Computed values

Crystal & Space group & Case & Functional & Remark & Result \\
\hline
amorphous gallium-zinc oxide (1:1 Ga:Zn) & - & O atom (neighbours Ga at 1.84 Å (which has 4 O), Zn at 1.92 Å (3 O), Zn at 1.93 Å (4 O); 2.82 Å from the defect) at an O vacancy holding one H (charge -1; as H on metal; the missing O was bonded to 1 Ga and 3 Zn; nearest metals Zn at 1.7 Å, Zn at 1.9 Å, Ga at 2.2 Å, Zn at 2.6 Å and Ga at 3.2 Å) & r2SCAN & such values missed their lab check; a learned potential made the glass; metals trap two of the electrons & electric quadrupole coupling constant C_Q of the O-17 nucleus 4.59 MHz; quadrupole asymmetry parameter η 0.51 \\
amorphous In-Ga-Zn oxide (In:Ga:Zn = 5:1:6) & - & O atom (bonded to 1 In and 3 Zn; 3.20 Å from the defect) at interstitial H (charge +1; as a hydroxyl; nearest metals Zn at 2.4 Å, In at 2.5 Å, In at 2.6 Å, In at 2.7 Å and In at 3.0 Å) & r2SCAN & such values missed their lab check; a learned potential made the glass; the structure isn't a minimum in HSE06; the sign means little, as η is near 1 & electric quadrupole coupling constant C_Q of the O-17 nucleus 1.86 MHz; quadrupole asymmetry parameter η 0.92 \\
the reaction HCOOH* → COOH* + H* on Mo(321) precovered with 1.8 acac per nm² & - & 1.67 nm² cell, acac: acetylacetonate & harmonic transition-state theory on RPBE//rev-vdW-DF2 & the layer has a lower arrangement that the search missed & log10 k$_{fwd}$ (s⁻¹) at 200 °C 9.6; log10 k$_{fwd}$ (s⁻¹) at 300 °C 10.2; log10 k$_{fwd}$ (s⁻¹) at 400 °C 10.6; log10 k$_b$ (s⁻¹ per site, unit coverages) at 300 °C 7.2 \\
bixbyite indium(III) oxide & - & Mo–O defect pair (Mo$_{\mathrm{In}}$–O$_{\mathrm{i}}$), charge 0, spin 1/2, on the In site with 6 O at a mean 2.19 Å, about C1 symmetry, nucleus: In with 7 O at 2.14 to 2.30 Å, 3.52 Å from the atom with the most spin & HSE06 & the isotropic part lacks core polarization & smallest-magnitude principal value of the ¹¹⁵In hyperfine tensor 100 MHz; principal ¹¹⁵In hyperfine coupling constant of intermediate magnitude 100 MHz; largest-magnitude principal value of the ¹¹⁵In hyperfine tensor 107 MHz \\
otherwise adsorbate-free InN(11$\bar{2}$0) surface & - & reaction NH3(g) + CH3* → NH2* + CH4(g) (exchange with a surface group; the molecule's H atom bonds to the surface group's C atom, and the rest of the molecule stays on the surface) at a surface In atom, a neighbouring N bears H, 1.40 nm² cell & r2SCAN+rVV10 & not checked against measurements & adsorption energy before reaction (negative if bound) -1.59 eV; energy change on going from the separated reactants to the separated products -0.17 eV; reaction energy ΔE, separated reactants → adsorbed products (before desorption) -0.37 eV; desorption energy of the gaseous product 0.20 eV \\
Ga$_2$O$_3$ in the amorphous state & - & O atom (bonded to 3 Ga; to 2 Ga without the defect; 3.27 Å from the defect) at an O vacancy holding two H (charge 0; as two H on metals; the missing O was bonded to 3 Ga; nearest metals Ga at 1.6 Å, Ga at 2.0 Å, Ga at 2.1 Å, Ga at 3.0 Å and Ga at 3.6 Å) & r2SCAN & not checked against measurements; a learned potential made the glass; with the core hole its sign may differ & initial-state contribution to the O 1s binding energy shift from the average over O atoms in the defect-free film -0.61 eV; change in the atom's initial-state O 1s binding energy on introducing the defect 0.13 eV \\
the first transition state in the aqueous cleavage of the Si-O bond of Si(OH)2F-OSi(OH)3 (a cluster model of SiO2) by acid hydrolysis with H3O⁺ & - & 4 further explicit waters, etchant at 1 mol/L, associative path; at this point: Si-O forms & B3LYP-D4/C-PCM & - & Si–O_LG distance (LG: leaving group) 1.621 angstrom; imaginary frequency magnitude 163 cm-1; forming Si–O bond distance 2.281 angstrom; forming bond–leaving group bond angle 81 ° \\
GeO$_2$ in the amorphous state & - & one triplet O2 molecule, at one cell's lowest site, centred 3.15 Å from the nearest atom of the undisturbed glass, closest contact O to O 3.05 Å & r2SCAN+rVV10 & not checked against measurements; a learned potential made the glass; the search can miss sites where the gas takes an electron or reacts & dissolution energy (referenced to the free gas, negative if favorable) -0.35 eV; vibrational zero-point contribution to the solution energy E$_{sol}$ 0.02 eV \\
bare, unpassivated (110) InP & - & surface In atom (bonded to 2 P, and to F and N of the adsorbate; 0.5 Å below the adsorbate-free surface's top heavy atom) beside reacted NF3 (split into N (on In and P), 2 × F (on P) and F (on In)), coverage 0.68 per nm² & r2SCAN+rVV10 & other products may be lower & shortest In–P bond length 2.53 angstrom; maximum In–P bond length 2.55 angstrom; distance from surface In to the bonded F atom of the adsorbate 1.99 angstrom; distance from surface In to the bonded N atom of the adsorbate 2.43 angstrom \\
Si$_2$H$_6$ on unpassivated hexagonal La$_2$O$_3$(0001) & - & coverage 0.83 per nm², intact & r2SCAN+rVV10 in VASP & not checked against measurements; at best metastable, as a reacted form is lower in r2SCAN+rVV10 & ΔE$_{ads}$ (negative means binding) -0.70 eV \\
the reaction Rh(MeCp)(chd)* + O* → Rh(chd)* + cyclo[C(CH3)(O)CHCHCHCH]* on Rh(100) & - & chd: 1,3-cyclohexadiene & harmonic transition-state theory on r2SCAN+rVV10//rev-vdW-DF2 & the same calculation in rev-vdW-DF2 missed its lab check on barriers; an adsorbed state has a lower form, perhaps behind a barrier; the path may rise further; only an estimate, as no saddle converged & base-10 logarithm of the per-site forward rate constant in s⁻¹ at 200 °C and unit coverages 6.5; base-10 logarithm of the per-site forward rate constant in s⁻¹ at 300 °C and unit coverages 7.4; base-10 logarithm of the per-site forward rate constant in s⁻¹ at 400 °C and unit coverages 8.1 \\
iridium monosilicide (IrSi) & Pnma & free-standing [001] nanowire (d = 1.07 nm), 40 atoms per repeat, as Ir20Si20 & RPBE on rescaled r2SCAN geometries & - & density of states at the Fermi level 0.469 states/(eV atom) \\
gas-phase reaction Ru(OH)F$_4$ + H$_2$O → Ru(OH)$_2$F$_3$ + HF & - & - & r2SCAN-D4//ωB97X-D3(BJ) & the same calculation in ωB97M-V missed its lab check on transition metals' reaction enthalpies & enthalpy of reaction at 298 K -1.4 kJ mol⁻¹ \\
gas-phase reaction CH3CH2N(CH3)CH3 → N(CH3)2 + C2H5 & - & - & a collision-limit estimate on r2SCAN-D4//PBE0-D3(BJ) with Lindemann falloff & not checked against measurements & upper bound on the rate constant as log10(k/s⁻¹), 300 °C, 100 Pa N$_2$ -5.4 \\
clean α-Al$_2$O$_3$(0001) surface & - & band of the symmetric Mo-F stretch of F bonded to Mo (mixed with the Al-O stretch of O bonded to three Al and Mo; one mode per cell) at the reacting site after the step MoF6 → MoF5* + F*, 1.4 nm² cell & PBEsol & not checked against measurements; the product may have lower forms; less sure, as it couples to atoms that were held & per-cell infrared absorption intensity for light polarized normal to the surface 8.6 km/mol \\
silicon (Si) & - & Ni at a substitutional site (NiSi), charge -1, 1 unpaired electron, no free-carrier scattering, 1e20 defects/cm³ & r2SCAN + T-matrix and Boltzmann transport & this method missed its lab check on dopants that give free carriers; leaves out scattering by the defect's spin or reorientation; rough, as its electronic state depends on the k-points; sensitive to a small gap between the defect's levels & average phonon-defect relaxation rate 1/τ at 1 THz, mass mismatch only 0.033 ns⁻¹; average phonon-defect relaxation rate 1/τ at 1.5 THz, mass mismatch only 0.19 ns⁻¹; average phonon-defect relaxation rate 1/τ at 2 THz, mass mismatch only 0.76 ns⁻¹; average phonon-defect relaxation rate 1/τ at 3 THz, mass mismatch only 11 ns⁻¹; average phonon-defect relaxation rate 1/τ at 4 THz, mass mismatch only 50 ns⁻¹; average phonon-defect relaxation rate 1/τ at 6 THz, mass mismatch only 27 ns⁻¹ \\